Crystal & Symmetry & System & Functional & Remark & Result \\
\hline
unbroken Si-O bond near the HfSiO$_{4}$-on-Si(001) interface & - & 0.1 Å into the Si from interface 1, the upper (001) face of Si against HfSiO4, total charge 0, reaction: Si-O + HF → Si-F + H-O & hybrid DFT (HSE06) & one path at one site in one model; an end point may not be fully relaxed; not checked against measurements & energy of the initial state relative to the neutral site alone and HF in the gas -0.18 eV; energy of the final state relative to the neutral site alone and HF in the gas 1.38 eV \\
a-InZnO (In:Zn = 2:1) & - & In atom (bonded to 6 O; 3.94 Å from the defect) at an O vacancy holding one H (charge +1; as H on metal; the missing O was bonded to 3 In and 1 Zn; nearest metals Zn at 2.0 Å, In at 2.1 Å, In at 2.2 Å, In at 2.8 Å and In at 3.5 Å) & DFT (r2SCAN) & such values missed their lab check, which had only other elements; a learned potential made the glass & quadrupole coupling C_Q of ¹¹⁵In 224 MHz; field-gradient asymmetry η 0.33 \\
gas-phase ion-pair formation e⁻ + Sc(NH2)(NEtMe)2 → Sc(NH2)(NEtMe)⁻ + NEtMe⁺ (rearranged) + e⁻ & - & - & ωB97M-V//ωB97X-D3(BJ) & not checked against measurements & thermochemical threshold energy at 0 K 8.32 eV \\
Si–O bond cleavage in Si(OSiH$_{3}$)(OH)$_{2}$-OSiH$_{3}$ (a cluster model of SiO$_{2}$) by H$_{3}$PO$_{4}$ in aqueous solution & - & associative pathway, 4 additional explicit waters, etchant concentration 1 mol/L & PBE0-D3(BJ)/SMD//B3LYP-D4 & this method missed its lab check; the change with temperature is unreliable & log10 of the Eyring rate per bond in s⁻¹ (80 °C, 1 mol/L of etchant) 1.1; log10 of the Eyring rate per bond in s⁻¹ (160 °C, 1 mol/L of etchant) 1.2 \\
F-terminated wurtzite ZnO(10$\bar{1}$0) with 11.9 F/nm² & - & ligand transfer F* + ZrCl4 → Cl* + ZrFCl3, which hands Cl to a top Zn atom (originally bonded to 4 F and 1 O), in-plane supercell area: 1.34 nm2 & transition-state theory on rev-vdW-DF2//r2SCAN+rVV10 & r2SCAN+rVV10 missed its lab check on barriers; a higher saddle may lie on the way; other bonds change too; the products lie above the transition state; the surface is metastable, as it has a lower form & log10 of the rate constant of crossing the barrier in s⁻¹ (from the adsorbed state, 150 °C) 9.8; log10 of the rate constant of crossing the barrier in s⁻¹ (from the adsorbed state, 250 °C) 10.5; log10 of the rate constant of crossing the barrier in s⁻¹ (from the adsorbed state, 350 °C) 10.9 \\
monoclinic HfO2 & P21/c & Ca on Hf's site next to W on Hf's site, charge +1, spin 1/2, about C1 symmetry, nucleus: Hf with 7 O at 2.05 to 2.26 Å, 3.78 Å from the atom with the most spin & DD-PBE0 on HSE06 geometries & this charge is never the stable one & net spin on the atom (in its Voronoi cell) -0.001 electrons \\
gas-phase dissociative ionization e⁻ + MnCp(CO)(NH3) → Mn(CO)(NH3) + Cp⁺ + 2 e⁻ & - & - & B2GP-PLYP-D3(BJ)//ωB97X-D3(BJ) & not checked against measurements; a ground state's spin is unsure; spin-contaminated & thermochemical threshold energy at 0 K 11.53 eV \\
α-Al2O3 & R-3c & Mg on Al's site next to Zn on Al's site, charge 0, spin 1, about C1 symmetry, nucleus: O with 3 Al at 1.87 to 2.00 Å and 1 Zn at 2.05 Å, 2.63 Å from the atom with the most spin & DD-PBE0 on HSE06 geometries & the sign means little, as η is near 1 & quadrupole coupling eQVzz/h of ¹⁷O -2.79 MHz \\
PH2 adsorbed on Rh(100) & - & - & optB88-vdW//rev-vdW-DF2 & the same calculation in rev-vdW-DF2 missed its lab check & formation energy (against PH3(g) and H2(g)) -2.09 eV \\
(111) surface of iridium with 25% of its fcc hollows occupied by oxygen in a 2×2 superstructure & - & surface Ir atom (bonded to 9 Ir, and to Cl of the adsorbate; 1.2 Å below the adsorbate-free surface's top heavy atom) beside intact adsorbed SiH3Cl, adsorbed at a surface density of 0.98 × 10¹⁴ per cm² & r2SCAN ΔSCF on r2SCAN+rVV10 geometries & its lab check passed, but had no case like this; at best metastable, as a reacted form is lower & core-level Ir 4f7/2 binding energy (from the Fermi level, calibrated to one measured line) 60.32 eV; core-level Ir 4f7/2 binding-energy shift (relative to the substrate's own line) -0.49 eV; initial-state part of the Ir 4f7/2 shift (relative to the substrate's own line) -0.50 eV; final-state (screening) part of the Ir 4f7/2 shift (relative to the substrate's own line) 0.01 eV \\
Sn substituting for Al at the Σ3 (111)[1-10] symmetric tilt grain boundary in CsCl-type IrAl & - & one solute atom per 0.62 nm² & DFT-PBEsol & not checked against measurements; the fracture surfaces are metastable & Rice-Wang change in the work of separation per solute atom (negative if embrittling) (solute at its most stable site on either fracture surface) -1.06 eV \\
Mo3Al & Pm-3n & Li on Mo's site, rich limits set by the pure elements or spontaneous vacancies, ignoring other compounds & RPBE on r2SCAN geometries & not checked against measurements & solution energy (Mo-rich, Li from bulk Li) 1.69 eV; solution energy (Al-rich, Li from bulk Li) 1.38 eV \\